First-principles data

reaction PtF6(g) + 3 SiH3CH3(g) → PtSi(s) + 2 SiF3CH3(g) + 9/2 H2(g) + CH3(g); RPBE//rev-vdW-DF2 (remark: this method missed its lab check, putting depositions too far uphill); electronic energy change of the reaction, ΔE -15.21 eV; thermodynamic driving force as ΔG of reaction at 200 °C, each gas at 1 bar -17.24 eV; thermodynamic driving force as ΔG of reaction at 300 °C, each gas at 1 bar -17.62 eV; thermodynamic driving force as ΔG of reaction at 400 °C, each gas at 1 bar -18.01 eV
near-interface C dangling bond with three Si neighbours in SiO2 on the polar 4H-SiC surfaces, 0.9 Å into the 4H-SiC from interface 2, the C face, (000-1), of 4H-SiC against SiO2; HSE06 (remark: one site in one model; one charge is only metastable; this method failed its lab check); (+1/0) charge transition level above the VBM of 4H-SiC -0.10 eV
H loss from CH2* to give CH* and H* on the Si-terminated (10-11) facet of hexagonal-phase MoSi2; optB88-vdW//rev-vdW-DF2 (remark: not checked against measurements); ΔE_rxn (species adsorbed separately) 0.18 eV
amorphous In-Ga-Zn oxide (In:Ga:Zn = 5:1:3), In atom (bonded to 6 O; 3.05 Å from the defect) at interstitial H (charge -1; as H on metal; nearest metals Zn at 1.7 Å, In at 2.0 Å, In at 3.0 Å, Zn at 3.1 Å and In at 3.5 Å); r2SCAN (remark: such values missed their lab check, which had only other elements; a learned potential made the glass; usually not the lowest form at this charge); ¹¹⁵In NQCC (C_Q) 69 MHz; asymmetry parameter of the nuclear quadrupole interaction 0.51
Si(111):H (one H atop each top-layer Si atom) at an added H coverage of 1.7 per nm², 1.15 nm² cell; r2SCAN+rVV10 (remark: a rebuilt layer, which a real surface needn't reach; from a provisional projection); average H–Si ICOHP of added H bonded to 1 Si -6.06 eV; average covalent bond order ICOBI between H and Si for newly added H bonded to 1 Si 0.90
clean RuAl(110) surface, Si atom (in C4H11NSi; bonded to H and N, and to 2 Ru and Al of the surface) of reacted SiH3(NEt2) (split into C4H11NSi (on Al and Ru) and 2 × H (on Ru)), coverage 1.00 per nm²; RPBE ΔSCF on r2SCAN+rVV10 geometries (remark: not checked against measurements; other products may be lower); core-level Si 2p3/2 binding-energy shift (relative to Si bonded to 3 H and N in gaseous SiH3(NEt2), after adding the adsorbate-free surface's work function) -2.56 eV
gas-phase reaction SiH3I → SiH2I + H; PBE0-D3(BJ); length of the Si-H bond to the dissociating ligand before dissociation 1.480 Å; total Mayer-Wiberg bond order to the leaving ligand 0.94; relaxed force constant of the breaking bond 289 N/m; net Bader charge on the leaving group in the reactant -0.66 e; D_e to unrelaxed fragments 374 kJ/mol
a-SiC:H with 42 at.% H (modeled as Si40C44H60), reaction Si-Si + HF → Si-F + H-Si of one molecule with one Si-Si bond, at one 2.49 Å bond picked for a low product, with the attacked Si bonded to 1 H, 2 C and 1 Si, and the leaving Si to 3 C and 1 Si at angles of 98°, 107° and 135° to the bond; r2SCAN+rVV10 (remark: not checked against measurements; the glass is a bond-switching model); pre-reaction complex (PRC) formation energy from the free gas molecule and the empty glass host -0.37 eV
monoclinic zirconia, carbon substituting for oxygen next to hydrogen at an interstitial site, charge 0, spin 1/2, on the O site with 3 Zr at a mean 2.09 Å, about C1 symmetry, nucleus: Zr with 6 O at 2.10 to 2.24 Å, 1 C at 2.21 Å and 1 H at 2.25 Å, 2.21 Å from the atom with the most spin; HSE06 (remark: this charge is never the stable one; the isotropic part is numerically unsure by about 3 MHz; the isotropic part lacks core polarization); ⁹¹Zr hyperfine interaction tensor eigenvalue closest to zero -16.9 MHz; ⁹¹Zr hyperfine interaction tensor eigenvalue of second-largest magnitude -18.4 MHz; ⁹¹Zr principal hyperfine coupling constant of largest magnitude -30.8 MHz
fluorinated anatase TiO2(101) at 10.3 F/nm², reaction Ti(acac)2* + F* + Sn(acac)2(g) → Ti(acac)3* + SnF(acac)(g) at a top Ti atom (originally bonded to 4 O and 2 F), 1.16 nm² cell; rev-vdW-DF2//r2SCAN+rVV10 (remark: not checked against measurements; a state may be metastable; crowded by its periodic images); ligand uptake energy (negative = exothermic) 0.53 eV
(01-12) InF3 surface, ligand transfer F* + Hhfac → hfac* + HF, which hands hfac to a top In atom (originally bonded to 6 F), 1.17 nm² cell; HSE06-D3(BJ)//r2SCAN+rVV10 (remark: r2SCAN+rVV10 missed its lab check on barriers); intrinsic barrier from the adsorbed state 0.58 eV; transition-state energy vs. reactants at infinite separation -0.22 eV; barrier for the reverse step, starting from the adsorbed products 0.30 eV
splitting of an adsorbed N2 molecule into 2 N adatoms on Mo(321); optB88-vdW//rev-vdW-DF2 (remark: the same calculation in rev-vdW-DF2 missed its lab check); transition-state energy relative to the adsorbed reactant 0.21 eV; transition-state energy relative to the gas-phase reactant -1.58 eV
entrance-channel complex of the gas-phase MoO2Cl2 + AlH3 → MoH(O)2Cl + AlH2Cl exchange reaction, singlet; ωB97X-D3(BJ); Mo-Cl internuclear distance for the bond broken in going from reactants to products 2.29 Å; Mo-Cl MBO (bond broken on reaction) 1.05; Al-H internuclear distance for the bond broken in going from reactants to products 1.82 Å; Al-H MBO (bond broken on reaction) 0.30; d(Mo–H) for the bond formed by the reaction 1.80 Å; Mayer bond order of the Mo–H bond formed in the reaction 0.62
t-phase ZrO2 (space group P42/nmc) with 6.25 cation% La and 6.25 cation% Ta, clamped to the polar phase's (001) plane at -2% biaxial strain, in its own lowest orientation, one quasi-random Zr28La2Ta2O64 cell; PBEsol (remark: not checked against measurements); average high-frequency dielectric constant ε_∞ 5.57
α-quartz silica, gallium substituting for silicon, in its lowest form at each charge; HSE06 (remark: the supercell may bias an open shell's anisotropy; not checked against measurements); defect level E(+1/0) − E_v, hydrostatic strain with ΔV/V₀ = -1.5% 0.177 eV; defect level E(+1/0) − E_v, hydrostatic strain with ΔV/V₀ = +1.5% 0.163 eV; defect level E(+1/0) − E_v, (001) biaxial strain of -2% 0.187 eV; defect level E(+1/0) − E_v, (001) biaxial strain of +2% 0.169 eV; ε(+1/0) − E_VBM for the lowest-energy orientation under [100] uniaxial stress at -1% strain 0.169 eV; ε(+1/0) − E_VBM for the lowest-energy orientation under [100] uniaxial stress at +1% strain 0.161 eV
cobalt disilicide (CoSi2) (Fm-3m, #225), magnesium impurity atoms dissolved, rich limits set by the pure elements or spontaneous vacancies, ignoring other compounds; PBEsol on r2SCAN geometries (remark: not checked against measurements); activation energy for interstitial diffusion at equilibrium under Co-rich conditions, referenced to the most stable site 3.16 eV; activation energy for interstitial diffusion at equilibrium under Si-rich conditions, referenced to the most stable site 2.59 eV
polar orthorhombic (Pca21) HfO2 with In on 6.25% of the cation sites and compensating vacancies on 1.56% of the O sites, stress-free, one quasi-random Hf30In2O63 cell; r2SCAN+rVV10; mass density ρ 10.275 g/cm3; effective polar optical phonon frequency 309 cm⁻¹
reaction Ni(CO)4* → Ni(CO)3* + CO* on Al/Ni-terminated NiAl(110) precovered with 6.4 CO per nm², 0.94 nm² cell; harmonic transition-state theory on rev-vdW-DF2 (remark: this method missed its lab check on clean surfaces' barriers; any barrier to entering the layer is left out; may be too fast, as any rise to the separated fragments isn't counted); log10 of the reactive sticking coefficient at 300 °C, neglecting site blocking by the layer -6.1
amorphous In-Ga-O with In:Ga = 3:1, O atom (bonded to 1 In and 2 Ga; 3.87 Å from the defect) at an O vacancy holding one H (charge -1; as H on metal; the missing O was bonded to 3 In and 1 Ga; nearest metals Ga at 1.3 Å, In at 1.7 Å, In at 2.6 Å, In at 2.6 Å and In at 3.7 Å); HSE06 on r2SCAN geometries (remark: such values missed their lab check; a learned potential made the glass; metals trap two of the electrons, and in HSE06 such forms are almost never as stable as charge +1); NQCC C_Q for ¹⁷O 6.03 MHz
single F atom inserted into amorphous TiN, mean over cells, no tunneling; r2SCAN + harmonic transition-state theory (remark: not checked against measurements; a cell of the glass isn't fully settled; a most stable site has a host atom moved to another place, and a lower one may have been missed; for H in metallic glasses such barriers are mostly above the measured ones; a learned potential made the glass; may be off by several orders of magnitude); decimal logarithm of diffusivity D in m²·s⁻¹ at T = 25 °C -56.3; decimal logarithm of diffusivity D in m²·s⁻¹ at T = 100 °C -46.3; decimal logarithm of diffusivity D in m²·s⁻¹ at T = 400 °C -28.8
gas-phase dissociative ionization e⁻ + Si(iPr)F3 → Si(iPr)F2⁺ + F + 2 e⁻; r2SCAN-D4//ωB97X-D3(BJ) (remark: not checked against measurements); thermodynamic energy threshold E_thr at 0 K 14.36 eV
amorphous In-Ga-O with In:Ga = 1:1, O atom (bonded to 2 In and 1 Ga at 1.85 to 2.15 Å) (the lower in coupling of 2 such), defect-free, quenched sample 4; r2SCAN (remark: such values missed their lab check; a learned potential made the glass); NQCC C_Q for ¹⁷O 3.83 MHz; asymmetry parameter of the nuclear quadrupole interaction 0.08
slab model of the antipolar orthorhombic Pbca Hf0.5Zr0.5O2 (211) surface (free-standing, 5 cation layers), indexed on a 10.0 × 5.2 × 5.1 Å cell, Hf and Zr in alternate planes, with 4 H2O taken up on each face per 90 Å² cell; r2SCAN+rVV10 (remark: not checked against measurements; sensitive to the arrangement of H); average bond length in cation layer 1 from the surface with the higher vacuum level 2.142 Å; average bond length in cation layer 2 from the surface with the higher vacuum level 2.142 Å; average bond length in cation layer 3 from the surface with the higher vacuum level 2.141 Å; average bond length in cation layer 4 from the surface with the higher vacuum level 2.141 Å; average bond length in cation layer 5 from the surface with the higher vacuum level 2.142 Å
rutile tin dioxide (P42/mnm, #136), nitrogen substituting for oxygen, charge +2, spin 1/2, about C1 symmetry, nucleus: O with 1 N at 1.40 Å and 3 Sn at 2.20 to 2.44 Å, 1.4 Å from the atom with the most spin; HSE06 (remark: this charge is never the stable one); ¹⁷O Fermi contact term -10.1 MHz; ¹⁷O anisotropic hfi parameter (A∥ − a)/2 -20.1 MHz; ¹⁷O quadrupole coupling constant -13.0 MHz; nuclear quadrupole coupling asymmetry η 0.81; net spin within the atom's Voronoi cell 0.105 electrons; site-projected net spin of s character (PAW sphere) 0.001 electrons
gaseous TiCl2(NH2)2⁺, doublet, cation of: diamidodichlorotitanium; ωB97X-D3(BJ); N–Ti–N angle 93 degrees
the aqueous cleavage of the Si-O bond of Si(CH3)2F-OSiH3 (a cluster model of a low-k organosilicate) by OH⁻, 3 further explicit waters, etchant at 1 mol/L, associative path; B3LYP-D4/C-PCM (remark: this method missed its lab check); Gibbs energy change at 25 °C on going from the structure at the foot of the ωB97M-V barrier to the one at its top 57.4 kJ/mol
gas-phase dissociative ionization e⁻ + Hmmp → (CH3)2COH + CH2OMe⁺ + 2 e⁻, parent molecule: 1-methoxy-2-methyl-2-propanol; r2SCAN-D4//ωB97X-D3(BJ); thermodynamic energy threshold E_thr at 0 K 10.30 eV
intermediate of the gas-phase ligand exchange Cu(iPr-amd) + SiH3N(CH3)2 → Cu(N(CH3)2) + SiH3N(C(CH3)(NCH(CH3)2))(CH(CH3)2), singlet, with both the old and the new bonds; iPr-amd: N,N'-diisopropylacetamidinate; PW6B95-D3(BJ)//ωB97X-D3(BJ) (remark: not checked against measurements); ΔH(298 K) relative to separated reactants -101.2 kJ/mol
initially bare C-type (bixbyite) In2O3(111) after HBr adsorption to a surface coverage of 0.6 per square nanometer, 1.78 nm² cell; r2SCAN+rVV10 (remark: from a provisional projection); ⟨ICOHP⟩ of intact In–O back bonds, before modification, surface In sites taking up 1 added Br -3.83 eV; mean ICOHP per intact In–O back bond in the modified surface, surface In carrying 1 added Br -3.53 eV
Si vacancy on the Si-terminated C49-ZrSi2(130) surface, ideal cut, lowest-energy termination; RPBE + transition-state theory with r2SCAN vibrations (remark: the same calculation in r2SCAN missed its lab check on pure metals' adatoms; this ideal face wouldn't be stable in equilibrium); log10 of the defect diffusion coefficient along [001] in cm²/s at 300 °C -4.4
β-gallium oxide (C2/m, #12), nitrogen substituting for oxygen, on the O site with 3 Ga neighbours at a mean 1.87 Å, net spin 1 μB at charge 0 and 0 μB at charge -1, in a metastable form at charge -1; DD-r2SCAN + one-dimensional multiphonon theory with HSE06 coupling (remark: other routes probably dominate; such values missed their lab check badly, and real capture can be far faster); direct NMP electron capture cross section, 300 K, charge state 0 1.8e-18 cm²
reaction of HF with Si(OSiH3)3(OP(O)(OH)2) in aqueous solution to form SiF(OSiH3)2(OP(O)(OH)2) and SiH3(OH), undissociated molecules at 1 mol/L in pure water, no explicit solvent; ωB97M-V/SMD//B3LYP-D4 (remark: checked against only a few measurements; the continuum hydrates HF too weakly); ΔG at 25 °C -23.6 kJ/mol; E_el(products) − E_el(reactants) -15.3 kJ/mol